DFT results

## fluorinated β-Ga2O3 (010) surface with an F coverage of 11.6 nm⁻², ligand transfer F* + SiHCl(CH3)2 → Cl* + SiHF(CH3)2, which hands Cl to a top Ga atom (originally bonded to 3 F and 2 O), 1.37 nm² cell
rev-vdW-DF2//r2SCAN+rVV10 results
remark: r2SCAN+rVV10 missed its lab check on barriers; includes a rearrangement after desorption; the surface is metastable, as it has a lower form
overall barrier (largest rise from any state to a later one, desorption included): 0.61 eV

## ruthenium monoaluminide (RuAl) (Pm-3m, cubic), freestanding 2.95 nm thick membrane with (110) surface orientation, made, 14 atomic layers, with 7.9 F atoms/nm² adsorbed in an ordered layer on the top face, 300 K, current along [001]
r2SCAN results
remark: not checked against measurements; magnetic here, unlike the bulk, perhaps spuriously; functionals differ widely on its moments
ballistic conductance per width: 43.8 G₀/nm
ballistic conductance per cross-sectional area: 1.15 ×10¹⁵ S/m²
ratio to the bulk's ballistic conductance per area: 0.907
ratio to the bulk's conductivity (at the same constant relaxation time): 0.767
share of the ballistic conductance in the majority spin channel: 50 %
ratio to the clean film's ballistic conductance (along the same crystal direction): 0.974

## the product complex of the gas-phase ligand exchange Ga(CH3)3 + Al(C2H5)3 → Ga(C2H5)(CH3)2 + Al(C2H5)2(CH3), singlet
ωB97X-D3(BJ) results
entropy at 298 K and 1 bar relative to the separated reactants: -203.0 J/(mol K)
Ga-Al distance (additional bond between the two reactants): 2.54 Å
Ga-Al Mayer bond order (additional bond between the two reactants): 0.24
C-Al distance (additional bond between the two reactants): 2.13 Å
C-Al Mayer bond order (additional bond between the two reactants): 0.63
total Hirshfeld charge on the first reactant's atoms: 0.13 e

## amorphous SiO2 with 4.1 OH per nm², reaction O-H* + ZrCl4 → O-ZrCl3* + HCl at a full inhibitor layer of (dimethylamino)trimethylsilane (bound by SiMe3(NMe2) + H* → SiC3H9* + C2H7N; 2.8 per nm²), less one molecule per cell,, 1.45 nm² cell, gas at 10 Pa
transition-state theory on r2SCAN+rVV10 results
remark: not checked against measurements; one patch of a glass that a learned potential made; the slab has a lower form; with estimated vibrations
Arrhenius activation energy of the reaction from the adsorbed state (250 °C): 0.68 eV
log10 of the prefactor of the reaction from the adsorbed state in s⁻¹ (250 °C): 13.1
log10 of the rate constant of the reaction from the adsorbed state in s⁻¹ (250 °C): 6.5
log10 of the reverse rate constant in s⁻¹ (250 °C): 10.8
Arrhenius activation energy of desorption of the gaseous product (250 °C): 0.43 eV
log10 of the prefactor of desorption of the gaseous product in s⁻¹ (250 °C): 15.6

## amorphous Ga-Zn oxide (Ga:Zn = 1:1), Zn atom (neighbours O at 1.80, 1.88 and 1.98 Å; nearest metal Zn at 2.71 Å; 2.51 Å from the defect) at an O vacancy (charge +2; the missing O was bonded to 2 Ga and 2 Zn; nearest metals Ga at 1.8 Å, Ga at 2.4 Å, Zn at 2.5 Å, Zn at 2.8 Å and Zn at 2.8 Å)
HSE06 ΔSCF on r2SCAN geometries results
remark: not checked against measurements; a learned potential made the glass; includes a lasting rearrangement of the glass; without the cell's charged background, about 0.2 eV higher per unit of positive charge
core-level Zn 2p binding-energy shift (relative to its element's mean in the defect-free film): 0.46 eV

## added Zn atom in a-Al2SiO5, charge +2, mean over cells
HSE06 on r2SCAN geometries results
remark: not checked against measurements; a learned potential made the glass
barrier to migrate 10 Å from its lowest site: 2.26 eV

## amorphous In2O3, O atom (bonded to 4 In; 3.02 Å from the defect) at an O vacancy holding one H (charge +1; as H on metal; the missing O was bonded to 3 In; nearest metals In at 2.1 Å, In at 2.3 Å, In at 3.1 Å, In at 3.7 Å and In at 3.9 Å)
LAK on r2SCAN geometries results
remark: such values missed their lab check; a learned potential made the glass; includes a lasting rearrangement of the glass
quadrupole coupling C_Q of ¹⁷O: 1.62 MHz

## HfO2 (Pca21), interstitial Cr
HSE06 results
remark: a lower state may be missing; less sure for a partly filled d or f shell; the host's gap may be too narrow; this method missed its lab check
transition level above valence band (+4/+3): 0.74 eV
transition level below conduction band (+4/+3): 5.33 eV
transition level above valence band (+3/+2): 3.66 eV
transition level below conduction band (+3/+2): 2.41 eV
transition level above valence band (+2/+1): 4.08 eV
transition level below conduction band (+2/+1): 1.99 eV

## amorphous indium gallium zinc oxide with an atomic ratio of In:Ga:Zn = 4:2:3, O atom (bonded to 3 In and 1 Ga; 2.78 Å from the defect) at an O vacancy holding one H (charge -1; as H on metal; the missing O was bonded to 2 In and 1 Ga; nearest metals Ga at 1.7 Å, In at 2.1 Å, Zn at 2.7 Å, In at 3.4 Å and Zn at 3.5 Å)
r2SCAN results
remark: not checked against measurements; a learned potential made the glass; it may ionize in a larger cell; metals trap two of the electrons, and in HSE06 such forms are almost never as stable as charge +1; includes a lasting rearrangement of the glass; without the cell's charged background, about 0.2 eV higher per unit of positive charge; with the core hole its sign may differ
initial-state O 1s binding-energy shift (relative to its element's mean in the defect-free film): 0.82 eV
initial-state O 1s binding-energy shift (relative to the same atom without the defect): 0.02 eV

## pristine C54 TiSi2(001), surface Ti atom (bonded to 8 Si, and to C of the adsorbate; level with the adsorbate-free surface's top heavy atom) beside intact adsorbed pyridine, coverage 0.64 per nm²
r2SCAN ΔSCF on r2SCAN+rVV10 geometries results
remark: its lab check passed, but had no case like this; the thin slab distorts; the surface is metastable, as it has a lower form; its calibration, in a metal, may not carry over
core-level Ti 2p3/2 binding energy (from the Fermi level, calibrated to one measured line): 453.86 eV

## rupture of the Si–O bond of Si(NH2)(OH)2-OSiH3 (a model cluster for silicon oxynitride) by a water molecule with the aid of H3PO4 in aqueous solution, 3 further explicit waters, etchant at 1 mol/L, associative path
ωB97M-V/SMD//B3LYP-D4 results
remark: this method missed its lab check
electronic energy of the reactant complex relative to the separated reactants: -70.3 kJ/mol
electronic energy of the first transition state relative to the separated reactants (Si-O forms): -66.9 kJ/mol
electronic energy of the first intermediate relative to the separated reactants (adduct): -77.6 kJ/mol
electronic energy of the second transition state relative to the separated reactants (H transfer): -68.2 kJ/mol
electronic energy of the second intermediate relative to the separated reactants (adduct): -80.9 kJ/mol
electronic energy of the third transition state relative to the separated reactants (H transfer): -58.9 kJ/mol

## [Ti(OH)4(H2O)2](aq) + C7H5NO4 ⇌ [TiO(C7H3NO4)(H2O)3](aq) + 2 H2O, ligand, in any protonation state: dipicolinate
LC-ωPBE-D3(BJ)/SMD//B3LYP-D4 with no outer waters results
remark: not checked against measurements, and ωB97M-V/SMD's mean absolute error on binding constants is 8.1 log units
log10 of the equilibrium constant at 25 °C: 17.5

## TiN(111) with a full monolayer of O at the next-layer N lattice sites and 1/3 ML H bonded to O, reaction O-H* + MoOF4 → O-MoOF3* + HF, 0.93 nm² cell
r2SCAN+rVV10 results
remark: this method missed its lab check on barriers; crowded by its periodic images; the adsorbed molecule is an ion
activation barrier (from the adsorbed state): 0.42 eV

## cubic yttrium(III) oxide (Ia-3, cubic), V_Y, charge -2, spin 1/2, on the Y site with 6 O at a mean 2.28 Å, about C1 symmetry, nucleus: Y with 6 O at 2.20 to 2.37 Å, 2.29 Å from the atom with the most spin
HSE06 results
remark: this charge is never the stable one
net spin on the atom (in its Voronoi cell): -0.009 electrons
net s spin on the atom (in its PAW sphere): -0.002 electrons
net p spin on the atom (in its PAW sphere): -0.005 electrons
net d spin on the atom (in its PAW sphere): -0.011 electrons
net f spin on the atom (in its PAW sphere): 0.001 electrons

## SiH3Cl adsorbed on β-Si3N4(0001) with 6.0 NH2 and 6.0 NH per nm², coverage 0.67 per nm², intact
r2SCAN+rVV10 results
deformation energy of the surface: 0.07 eV
deformation energy of the adsorbate: 0.06 eV
interaction energy of the deformed adsorbate and surface: -0.60 eV
nonlocal dispersion term of the adsorption energy: -0.25 eV
zero-point energy change on adsorption: 0.06 eV
highest harmonic wavenumber of the adsorbate: 2363 cm-1

## gas-phase reaction Te(NHtBu)2 → Te(NH2)(NHtBu) + Me2C=CH2
transition-state theory on ωB97M(2)//PBE0-D3(BJ) results
remark: not checked against measurements
log10 of the high-pressure rate constant in s⁻¹ (200 °C): -17.6
log10 of the high-pressure rate constant in s⁻¹ (300 °C): -12.1
log10 of the high-pressure rate constant in s⁻¹ (400 °C): -8.3

## clean Si(001)-(2×1) surface, band of the Si-H stretch of SiH3 bonded to Si (the lower in wavenumber of 2 such; one mode per cell) at the reacting site after the step Si2H6(g) → Si2H5* + H* (at the two atoms of one dimer (bare Si and bare C)), 2.4 nm² cell
r2SCAN+rVV10 results
remark: not checked against measurements; this method's intensities are noisy on Si and Ge, and weak ones by twofold or more; the product may have lower forms
infrared intensity (per cell, field normal to the surface): 18 km/mol

## amorphous In-Ga-O with In:Ga = 3:1, In atom (bonded to 6 O; 2.93 Å from the defect) at interstitial H (charge +1; as a hydroxyl; nearest metals In at 2.4 Å, Ga at 2.6 Å, In at 2.7 Å, In at 2.9 Å and Ga at 3.2 Å)
HSE06 on r2SCAN geometries results
remark: such values missed their lab check, which had only other elements; a learned potential made the glass
quadrupole coupling C_Q of ¹¹⁵In: 292 MHz

## the gas-phase silylation Ga(C2H5)3 + SiH4 → Ga(C2H5)2(SiH3) + C2H6
transition-state theory with Eckart tunneling on ωB97M-V//ωB97X-D3(BJ) results
remark: not checked against measurements
log10 of the rate constant in cm³ molecule⁻¹ s⁻¹ (100 °C, high-pressure limit): -32.1
log10 of the rate constant in cm³ molecule⁻¹ s⁻¹ (200 °C, high-pressure limit): -28.2
log10 of the rate constant in cm³ molecule⁻¹ s⁻¹ (300 °C, high-pressure limit): -25.5
log10 of the rate constant in cm³ molecule⁻¹ s⁻¹ (400 °C, high-pressure limit): -23.6

## *CH3CH(CH3)NC(CH3)O + *O → *CH3C(CH3)NC(CH3)O + *OH on Cu(111)
harmonic transition-state theory on RPBE//rev-vdW-DF2 results
log10 of the forward rate constant in s⁻¹ (200 °C, per site at unit coverages): 5.6
log10 of the forward rate constant in s⁻¹ (300 °C, per site at unit coverages): 6.9
log10 of the forward rate constant in s⁻¹ (400 °C, per site at unit coverages): 7.8
log10 of the backward rate constant in s⁻¹ (300 °C, per site at unit coverages): 11.4

## O/Ru(10-10) (hcp Ru) at 7.6 O atoms/nm² after random deposition and annealing, mean of 2 samples, cut with its top layer 0.78 Å above the next, 92 Å² surface cell
r2SCAN + Boltzmann transport results
remark: this method missed its lab check; the samples are probably one ordered structure
diffuseness 1 - p of electron scattering (share of drift momentum lost, 0 if specular): 0.798
added resistivity times thickness per surface of a thick film (averaged over current directions): 5.40 μΩ cm nm
added resistivity times thickness per surface of a thick film (current along [1-210]): 7.05 μΩ cm nm
added resistivity times thickness per surface of a thick film (current along [0001]): 3.74 μΩ cm nm

## gas-phase ion-pair formation e⁻ + InF3(thf) → InF3⁻ + THF⁺ + e⁻, thf: tetrahydrofuran
B2GP-PLYP-D3(BJ)//ωB97X-D3(BJ) results
remark: not checked against measurements
thermochemical threshold energy at 0 K: 8.24 eV

## amorphous In-Ga-Zn oxide (In:Ga:Zn = 1:1:4), O atom (bonded to 2 Ga and 1 Zn; 2.48 Å from the defect) at interstitial H (charge -1; as H on metal; nearest metals Ga at 1.5 Å, Ga at 2.3 Å, Zn at 2.5 Å, Zn at 3.0 Å and Ga at 3.1 Å)
HSE06 on r2SCAN geometries results
remark: such values missed their lab check; a learned potential made the glass; usually not the lowest form at this charge
quadrupole coupling C_Q of ¹⁷O: 6.27 MHz

## polar orthorhombic (Pca21) HfO2 with Ba on 9.38% of the cation sites and compensating vacancies on 4.69% of the O sites, stress-free, one quasi-random Hf29Ba3O61 cell, single domain, axis 1 the long one and 3 along the polarization as counted from fluorite
PBEsol results
remark: not checked against measurements; a more distorted form of the stress-free polar phase is lower
piezoelectric constant d33: -3.6 pm/V
piezoelectric constant d31: -3.1 pm/V
piezoelectric constant d32: -3.7 pm/V
piezoelectric constant d15: -3.4 pm/V
piezoelectric constant d24: 4.4 pm/V
piezoelectric constant d33,f of a clamped film (along c): -5.80 pm/V

## TaBr4⁻ + Cl dissociation channel of electron attachment to an isolated TaClBr4 molecule
r2SCAN-D4//ωB97X-D3(BJ) results
remark: not checked against measurements
thermochemical threshold energy at 0 K: 1.69 eV

## Si-O bond breaking by HF2⁻(aq) in SiO2 modeled as a SiF3-OSiF3 cluster, 3 further explicit waters, etchant at 1 mol/L, associative path
LC-ωPBE-D3(BJ)/SMD//B3LYP-D4 results
remark: this method missed its lab check; no saddle was found, so a constrained structure stands in for it
Gibbs energy of the first transition state relative to the separated reactants (Si-O forms and H transfer, 25 °C): 60.7 kJ/mol

## TiN(001)/a-ZrO2/TiN(001) MIM stack with an additional O areal density of 5.2 nm⁻²
r2SCAN results
remark: one small model of the interface
number of Bader electrons gained by the electrode per interface area: -5.47 per nm²

## 4-formula-unit SrTiO3 perovskite supercell with 3 Ba substituted for Sr, lowest arrangement found, (111) film clamped to the lattice of SrRuO3, space group Pm, pseudocubic axes a ≤ b ≤ c
PBEsol on r2SCAN+rVV10 geometries results
remark: not checked against measurements; for one orientation of the dopants
mean Born effective charge of Ba along a: 2.78 e
mean Born effective charge of Ba along b: 2.79 e
mean Born effective charge of Ba along c: 2.79 e
mean Born effective charge of Sr along a: 2.61 e
mean Born effective charge of Sr along b: 2.60 e
mean Born effective charge of Sr along c: 2.60 e

## the product complex of the gas-phase protolysis Ir(C2H4)2Cp + N2H4 → Ir(NH2NH)(C2H4)2 + CpH, singlet
ωB97M-V//ωB97X-D3(BJ) results
remark: not checked against measurements
enthalpy at 298 K relative to the separated reactants: 62.3 kJ/mol

## Os (P63/mmc), free-standing 1.51 nm thick (0001) film, 7 atomic layers, 300 K, current along [1-100]
RPBE on rescaled r2SCAN geometries results
remark: not checked against measurements
ballistic conductance per width: 26.4 G₀/nm
ballistic conductance per cross-sectional area: 1.34 ×10¹⁵ S/m²
ratio to the bulk's ballistic conductance per area: 1.20
ratio to the bulk's conductivity (at the same constant relaxation time): 1.01

## an N vacancy near the interface of Si4O5N2 on Si(001), 1.9 Å into the amorphous Si4O5N2 from interface 2, at a site bonded to 3 Si
HSE06 results
remark: one site in one model; one charge is only metastable; the defect moves or rebonds away from this site; this method missed its lab check; includes rebonding
mass-weighted displacement ΔQ between the charge states (+1/-1): 11.6 amu^½ Å

## polar Pca2₁ Hf0.5Zr0.5O2 containing Gd on 6.25% of cation sites together with compensating O-site vacancies on 1.56% of O sites, (111) film at +1% biaxial strain, one quasi-random Hf15Zr15Gd2O63 cell
HSE06 on r2SCAN+rVV10 geometries results
remark: not checked against measurements; 4f levels left out
calculated band gap (counting any defect levels): 4.89 eV